DFT-r2SCAN gives CuPt-ordered Ga0.5Al0.5As in No. 160 (under biaxial strain of -1.5% in the (0001) plane) a ΔE vs. the undeformed cell of 5.803 meV atom⁻¹ and a mean in-plane stress σ∥ (positive = tensile) of -2.725 GPa. DFT-PBEsol gives Sr2Ca2SbBiO in No. 107 (uniaxial [001] strain of -1%) a ΔE vs. the undeformed cell of 0.652 meV atom⁻¹ and a stress along the uniaxial loading direction (positive for tension) of -0.774 GPa. DFT-PBEsol predicts that CsK3AuCl3 in No. 221 (under biaxial strain of +3% in the (111) plane) has a ΔE vs. the undeformed cell of 3.606 meV atom⁻¹ and a mean in-plane stress σ∥ (positive = tensile) of 0.534 GPa. DFT-r2SCAN predicts that ordered Mg0.75Zn0.25O in No. 221 (uniaxial [111] strain of -4.5%) has a ΔE vs. the undeformed cell of 20.10 meV atom⁻¹ and a stress along the uniaxial loading direction (positive for tension) of -14.77 GPa.